Task: estimate the r²SCAN result for tin substituting for gallium at the Pt(110)/β-Ga2O3(100) interface (1.89·10¹⁴ at./cm²) (remark: a lone dopant may differ; an idealized interface; this method failed its lab check on Si and Ge).
Answer: change in the conduction-band Schottky barrier with dopant segregation (doped − undoped) -0.17 eV

Q: What does r²SCAN give for Al in place of Si at the interface of C49-TiSi2(010) on Si(001) (1.69×10¹⁴ per cm²) (remark: a nearly equal site gives another shift; an idealized interface; this method failed its lab check)?
A: The change in the conduction-band Schottky barrier with dopant segregation (doped − undoped) is 0.20 eV.

Q: What does r²SCAN give for F interstitial at the C49-TiSi2(010)/Si(001) interface (0.84·10¹⁴ at./cm²) (remark: another sort of site lies lower; an idealized interface; this method failed its lab check)?
A: The change in the conduction-band Schottky barrier with dopant segregation (doped − undoped) is 0.06 eV.

Task: estimate the r²SCAN result for Al in place of Si at the interface of NiSi(001) on Si(001) (0.56×10¹⁴ per cm²) (remark: an idealized interface; this method failed its lab check).
Answer: change in the conduction-band Schottky barrier with dopant segregation (doped − undoped) -0.01 eV

Q: What does HSE06 give for H interstitial at the Pt(110)/β-Ga2O3(100) interface (1.89·10¹⁴ at./cm²) (remark: a lone dopant may differ; an idealized interface; the same calculation in r2SCAN failed its lab check on Si and Ge)?
A: The change in the conduction-band Schottky barrier with dopant segregation (doped − undoped) is -0.34 eV.

Task: estimate the r²SCAN result for Co substituting for Ti at the Ti5Si3(0001)/Si(111) interface (1.95·10¹⁴ at./cm²) (remark: another sort of site lies lower; a nearly equal site gives another shift; an idealized interface; this method failed its lab check).
Answer: change in the conduction-band Schottky barrier with dopant segregation (doped − undoped) -0.09 eV

Q: What does r²SCAN give for Cl as an interstitial at the interface of ScSi(010) on Si(001) (1.69×10¹⁴ per cm²) (remark: another sort of site lies lower; the Fermi level reaches a band edge; a lone dopant may differ; an idealized interface; this method failed its lab check)?
A: The change in the conduction-band Schottky barrier with dopant segregation (doped − undoped) is 0.02 eV.

Q: What does r²SCAN give for CoSi2(001) contact to Si(001) with a seven-fold interface and tellurium substituted for silicon there (1.69·10¹⁴ at./cm²) (remark: a lone dopant may differ; an idealized interface; this method failed its lab check)?
A: The change in the conduction-band Schottky barrier with dopant segregation (doped − undoped) is -0.09 eV.

Task: estimate the r²SCAN result for oxygen substituting for nitrogen at the Pd(001)/GaN(0001) interface (1.42·10¹⁴ at./cm²) (remark: a lone dopant may differ; an idealized interface; this method failed its lab check on Si and Ge).
Answer: change in the conduction-band Schottky barrier with dopant segregation (doped − undoped) -0.13 eV

Q: What does HSE06 give for In_Ge at the TiGe2(010)/Ge(001) interface (1.24·10¹⁴ at./cm²) (remark: an idealized interface; the same calculation in r2SCAN failed its lab check)?
A: The change in the conduction-band Schottky barrier with dopant segregation (doped − undoped) is 0.09 eV.

Task: estimate the r²SCAN result for substitutional P on the Si site at the Ti3SiC2(0001)/4H-SiC(0001) interface (0.76·10¹⁴ at./cm²) (remark: carriers limit the shift; an idealized interface; this method failed its lab check on Si and Ge).
Answer: change in the conduction-band Schottky barrier with dopant segregation (doped − undoped) -0.15 eV

Q: What does r²SCAN give for phosphorus substitution for arsenic at the TiN(001)/In0.5Ga0.5As(001) interface (1.44·10¹⁴ at./cm²) (remark: the Fermi level reaches a band edge; an idealized interface; this method failed its lab check on Si and Ge)?
A: The change in the conduction-band Schottky barrier with dopant segregation (doped − undoped) is 0.01 eV.

Task: estimate the HSE06 result for NiSi(001) contact to Si(001) with indium substituted for silicon at the interface (1.12·10¹⁴ at./cm²) (remark: an idealized interface; the same calculation in r2SCAN failed its lab check).
Answer: change in the conduction-band Schottky barrier with dopant segregation (doped − undoped) -0.04 eV

Task: estimate the HSE06 result for Ga in place of Si at the interface of C54-TiSi2(010) on Si(001) (1.35×10¹⁴ per cm²) (remark: an idealized interface; the same calculation in r2SCAN failed its lab check).
Answer: change in the conduction-band Schottky barrier with dopant segregation (doped − undoped) 0.04 eV

Q: What does HSE06 give for Zn in place of Ga at the interface of TiN(111) on GaN(10-10) (3.03×10¹⁴ per cm²) (remark: a lone dopant may differ; an idealized interface; the same calculation in r2SCAN failed its lab check on Si and Ge)?
A: The change in the conduction-band Schottky barrier with dopant segregation (doped − undoped) is 0.73 eV.

Task: estimate the r²SCAN result for oxygen interstitial at the interface between CoSi2(001) and Si(001), sevenfold structure (1.69·10¹⁴ at./cm²) (remark: another sort of site lies lower; a lone dopant may differ; an idealized interface; this method failed its lab check).
Answer: change in the conduction-band Schottky barrier with dopant segregation (doped − undoped) 0.03 eV